Simulation summary

Crystal & Space group & Case & Theory & Remark & Result \\
\hline
one Pb atom on free-standing monolayer h-BN with a V_B + 3 O complex (single B vacancy, 3 rim atoms replaced by O) & - & - & rev-vdW-DF2 on r²SCAN+rVV10 geometries & not checked against measurements; assumes that the spin changes freely & barrier to pass through the sheet from where it lands 5.57 eV \\
Ir(111)-(2×2) with 0.25 ML of O in fcc sites & - & surface Ir atom (bonded to 9 Ir, and to F of the adsorbate; 1.2 Å below the adsorbate-free surface's top heavy atom) beside reacted hexafluorobutadiene (split into F (on Ir) and C4F5 (on Ir and O)), θ = 0.98 nm⁻² & r²SCAN on r²SCAN+rVV10 geometries & other products may be lower & Bader charge of Ir (ground state) 0.30 e; Bader charge of Ir (with the core hole, counting its charge) 0.12 e \\
pristine m-ZrO$_{2}$($\bar{1}$11) after substitution of S for 5.3 O/nm² & - & 1.33 nm² surface cell & r²SCAN+rVV10 & - & number of broken back bonds in the cell 0.0 \\
InGaZnO$_{4}$ quenched into the amorphous state at 270 K ps⁻¹ & - & O atom (bonded to 2 In and 2 Zn; 3.65 Å from the defect) at an O vacancy holding one H (charge +1; as H on metal; the missing O was bonded to 1 In and 3 Zn; nearest metals Zn at 1.9 Å, Zn at 1.9 Å, Zn at 2.3 Å, In at 2.4 Å and Ga at 3.6 Å) & r2SCAN meta-GGA & not checked against measurements; a learned potential made the glass; without the cell's charged background, about 0.2 eV higher per unit of positive charge; with the core hole its sign may differ & initial-state O 1s binding-energy shift (relative to its element's mean in the defect-free film) 0.33 eV; initial-state O 1s binding-energy shift (relative to the same atom without the defect) 0.25 eV \\
an isolated pair of neutral Mg and Br atoms & - & lowest electronic state found, spin-unrestricted & scalar-relativistic r²SCAN & - & net number of unpaired spins (0.2 Å apart) 3; net number of unpaired spins (0.25 Å apart) 3; net number of unpaired spins (0.3 Å apart) 1; net number of unpaired spins (0.35 Å apart) 1; net number of unpaired spins (0.4 Å apart) 1; net number of unpaired spins (0.45 Å apart) 1 \\
Si(100)-(2×1) passivated with one H per dimer atom (two per dimer) & - & etch step (*Si)SiF3 + HCl(g) → *SiH + SiClF3(g) (HCl breaking the last Si-Si back bond; once the site has reacted with 2 HF), 1.18 nm² surface cell & RPBE//r²SCAN+rVV10 & not checked against measurements; other bonds change too & reaction energy (from the separated reactants to the adsorbed products, before desorption) -0.22 eV \\
amorphous InGaO_x (In/Ga = 3/1) & - & O atom (bonded to 2 In and 1 Ga; 2.29 Å from the defect) at interstitial H (charge +1; as a hydroxyl; nearest metals In at 2.7 Å, In at 2.8 Å, In at 2.8 Å, Ga at 3.0 Å and In at 3.2 Å) & r2SCAN meta-GGA & not checked against measurements; a learned potential made the glass; includes a lasting rearrangement of the glass; without the cell's charged background, about 0.2 eV higher per unit of positive charge; with the core hole its sign may differ & initial-state O 1s binding-energy shift (relative to its element's mean in the defect-free film) -0.39 eV; initial-state O 1s binding-energy shift (relative to the same atom without the defect) 0.19 eV \\
hydrogenated a-SiCN containing 39 atom % H (Si$_{36}$N$_{22}$C$_{28}$H$_{54}$ supercell) & - & reaction Si-N + HF → Si-F + H-N of one molecule with one Si-N bond, one representative scissile bond of 1.77 Å making angles of 113° and 119° at N, first shells: 1 N and 3 C around the attacked Si, 3 Si around the leaving N & PBE0-D3(BJ) on r²SCAN+rVV10 geometries & the glass is a bond-switching model; the highest of 2 saddles & computed gap of the cell at Γ (at the transition state) 5.54 eV \\
Os-rich anti-phase boundary on the (1 1 1) plane with translation vector 1/2[1 $\bar{1}$ 1] in OsAl (CsCl structure) & - & - & LAK + Landauer transport & the same calculation in r2SCAN missed its lab check on pure metals' clean boundaries & specific resistance 3.76 fΩ m²; mean electron reflection probability 83.6 %; Landauer conductance per area 0.2223 ×10¹⁵ S/m² \\
reaction Ru(chd)(CO)3* → Ru(cyclo[CH2CHCHCHCHCH])(CO)3* + H* on Ru(0001) precovered with 5.0 O per nm² & - & 1.59 nm² cell, chd: 1,3-cyclohexadiene & rev-vdW-DF2 & this method missed its lab check on clean surfaces' barriers; the barrier may be too high, as the path starts above the reactants' lowest state & activation barrier from the adsorbed reactant 1.14 eV; energy of the transition state relative to the gas-phase reactant -1.86 eV \\
Ti(N(CH3)2) adsorbed on Si-terminated C54-TiSi2(111) & - & - & r²SCAN+rVV10//rev-vdW-DF2 & the same calculation in rev-vdW-DF2 missed its lab check & formation energy (against Ti(s), CH4(g), NH3(g) and H2(g)) 0.40 eV \\
Cu & Fm$\bar{3}$m, No. 225 & pair of substitutional Mo and S atoms on the Cu sublattice, 108-site supercell, 3.92 Å apart, on lattice sites 3.57 Å apart, sharing no host neighbours & r2SCAN meta-GGA & - & shortest S-Cu distance 2.40 Å; displacement of S off the lattice site 0.29 Å \\
Y3Au2 & P4/mbm & r2SCAN structure & HSE06 hybrid DFT & - & mean Fermi velocity 2.44 ×10⁵ m/s \\
amorphous InGaZn$_{4}$O$_{7}$ capped with amorphous HfO$_{2}$ & - & Zn atom (bonded to 4 O at 1.90 to 2.04 Å; 2.5 Å from the defect's centre; 2.0 Å into the amorphous InGaZn4O7 from the interface) at an O vacancy with added 2 H (charge +2; 0.1 Å into the amorphous InGaZn4O7 from the interface) in a stack & r²SCAN ΔSCF on HSE06 geometries & atoms' shifts narrowly missed their lab check; one small model of the interface; includes a wider rearrangement of the stack & core-level Zn 2p binding-energy shift (relative to the mean line inside the amorphous InGaZn4O7 without the defect) 0.05 eV \\
zero-bias (short-circuit) capacitor with W(110) contacts on both faces of a P42/nmc Hf$_{0.5}$Zr$_{0.5}$O$_{2}$(100) layer & - & 8 cation planes thick, ordered alloy, clamped to the polar phase's lattice, pseudocubic indices, fourfold axis in the plane along the polar phase's long axis, bcc W strained to fit the film, abrupt single-domain model & LDA on r²SCAN+rVV10 geometries & the same calculation in HSE06 missed its lab check & electron barrier (mean of both interfaces) 0.86 eV; hole barrier (mean of both interfaces) 3.34 eV \\
gas-phase reaction YCl3(AsH3) → YCl3 + AsH3 & - & - & CCSD(T)//PBE0-D3(BJ) & not checked against measurements & bond dissociation enthalpy at 298 K 72.5 kJ/mol \\
gas-phase reaction ZnMe(OMe) → ZnMe + OMe & - & - & a collision-limit estimate on PBE0-D3(BJ) & not checked against measurements & log10 of an upper bound on the high-pressure rate constant in s⁻¹ (200 °C) -19.9; log10 of an upper bound on the high-pressure rate constant in s⁻¹ (300 °C) -13.3; log10 of an upper bound on the high-pressure rate constant in s⁻¹ (400 °C) -8.7 \\
the gas-phase reaction SiH3(NiPr2) → SiH(NiPr2) + H2 & - & - & r²SCAN-D4//PBE0-D3(BJ) & the same calculation in ωB97M-V missed its lab check & activation enthalpy at 298 K (one step) 233.5 kJ/mol \\
Ga$_{2}$O$_{3}$ (amorphous) & - & Ga atom (bonded to 4 O; to 5 O without the defect; 3.38 Å from the defect) at an O vacancy (charge 0; the missing O was bonded to 4 Ga; nearest metals Ga at 1.4 Å, Ga at 2.0 Å, Ga at 2.1 Å, Ga at 2.2 Å and Ga at 3.4 Å) & LAK on r²SCAN geometries & such values missed their lab check; a learned potential made the glass & quadrupole coupling C_Q of ⁷¹Ga -20.2 MHz \\
MoCl$_{5}$* + Si* → MoCl$_{4}$* + SiCl* on Si-terminated Mo$_{3}$Si(110) & - & - & r²SCAN+rVV10//rev-vdW-DF2 & the same calculation in rev-vdW-DF2 missed its lab check; a lower path, on which other bonds change too, may exist & activation barrier from the separately adsorbed reactants 0.79 eV \\
As dangling-bond centre with one As, one Ga and one In neighbour near the interface of Al$_{2}$O$_{3}$ and As-terminated In$_{0.5}$Ga$_{0.5}$As(001) & - & 1.4 Å into the In0.5Ga0.5As from interface 2, the lower As-terminated (001) face of In0.5Ga0.5As against Al2O3, total charge 0, reaction: As-H → bare As + H in a nearby bond & r²SCAN + transition-state theory with a kT/h prefactor & one path at one site in one model; the bonds that change differ from those named; the reactants have a lower arrangement; not checked against measurements & log10 of the zero-point-corrected forward rate per second (at 125 °C) 6.9; log10 of the zero-point-corrected forward rate per second (at 400 °C) 9.6 \\
Mo(110), with half a layer of O in threefold hollows (2×1) & - & recoil ejection of Mo from the surface, kick along the outward normal to the Mo atom, which has 10 Mo-Mo and 1 Mo-O bonds to the surface and lies 1.20 Å below the highest atom, 1.12 nm² cell at 0 K & RPBE on r²SCAN geometries & the same calculation in r2SCAN missed its lab check on differences between elements' cohesive energies & frozen-atom removal energy (to take neutral Mo far away with every atom frozen) 7.25 eV \\
amorphous InGaO_x (In/Ga = 2/1) & - & O atom (bonded to 3 In and 1 Ga; 3.27 Å from the defect) at interstitial H (charge -1; as H on metal; nearest metals In at 1.8 Å, In at 2.2 Å, Ga at 2.3 Å, In at 2.6 Å and Ga at 3.5 Å) & r2SCAN meta-GGA & such values missed their lab check; a learned potential made the glass; usually not the lowest form at this charge & quadrupole coupling C_Q of ¹⁷O 2.26 MHz; field-gradient asymmetry η 0.66 \\
H$_{2}$O + Si$_{2}$H$_{6}$ reaction yielding SiH$_{2}$(OH)(SiH$_{3}$) + H$_{2}$ in water & - & 1 molar in pure water, molecules treated as undissociated, explicit solvent omitted & ωB97M-V/C-PCM//B3LYP-D4 & checked against only a few measurements & Gibbs energy of reaction at 25 °C -56.1 kJ/mol \\